Calculated properties

interstitial O in amorphous In-Ga-Zn oxide (In:Ga:Zn = 1:3:6), at a site where it rests at charge 0 as a peroxide ion, with O bonded to Ga at 1.94 Å, Ga at 1.97 Å, Zn at 2.35 Å, and O bonded to Zn at 2.06 Å, Zn at 2.32 Å, Zn at 2.49 Å | DD-PBE0 (remark: a learned potential made the glass; not checked against measurements, and a related check on crystals missed; a single hole may be bound too weakly; one site in one model; a lower form of another sort isn't counted) | effective correlation energy U_eff: -0.85 eV
O vacancy near the interface of SiO2 on both polar faces of 4H-SiC, 0.7 Å into the amorphous SiO2 from interface 2, the C face, (000-1), of 4H-SiC against SiO2, at a site bonded to 1 C + 1 Si | HISS (remark: one site in one model; the same calculation in HSE06 missed its lab check) | U_eff = E(q+1) + E(q−1) − 2E(q) at q = 0: 4.69 eV
vacant O site near the boundary between non-crystalline Al2O3 and non-crystalline InGaZnO4, 0.4 Å from interface 2 in a-Al2O3, coordinated by 2 Al and 2 In | r2SCAN meta-GGA (remark: one site in one model; includes a wider rearrangement of the stack; not converged with the cell's size; an unsure charge correction; a lower structure may be missing; the same calculation in HSE06 missed its lab check) | U_eff = E(q+1) + E(q−1) − 2E(q) at q = +1: -1.34 eV
vacant O site near the boundary between non-crystalline ZrO2 and non-crystalline Al2O3, 4-coordinated site (all Zr) in amorphous ZrO2, 1.8 Å away from interface 1 | HSE06 hybrid DFT (remark: one site in one model; a lower structure may be missing; this method missed its lab check) | U_eff = E(q+1) + E(q−1) − 2E(q) at q = +1: 0.04 eV